{"compound": "atomic Br overlayer on the Al-terminated γ-TiAl(110) surface", "system": "1.37 nm² surface supercell", "method": "rev-vdW-DF2", "remark": "the surface itself rearranges", "work function at a coverage of 4.4 per nm² [eV]": 4.96, "average QTAIM (Bader) charge per adsorbate at 4.4 nm⁻² [e]": -0.78, "work function at a coverage of 5.8 per nm² [eV]": 5.15, "average QTAIM (Bader) charge per adsorbate at 5.8 nm⁻² [e]": -0.76, "work function at a coverage of 7.3 per nm² [eV]": 5.24, "average QTAIM (Bader) charge per adsorbate at 7.3 nm⁻² [e]": -0.75}
{"compound": "coherent epitaxial Nb film on Re(0001)", "system": "1 ML", "method": "r²SCAN+rVV10", "work function [eV]": 5.04, "d_min(first layer–Re_sub) [angstrom]": 2.93, "net atomic charge from Bader analysis, per first-layer atom [e]": 0.23, "absolute value of the Hirshfeld-projected spin moment per atom, top layer [Bohr magnetons]": 0.00, "top-layer d-band center, εd − EF [eV]": 0.89}